Ir2Ni4Al2C [P4/mmm] was studied in r2SCAN meta-GGA, where its a-axis length equals 3.733 Å, its unit cell dimension c equals 7.556 Å, its crystallographic density D_x equals 10.80 g cm⁻³, its mean distance to the closest neighbouring atom equals 2.183 Å and its average distance between each Ir atom and its closest neighbour equals 1.969 Å.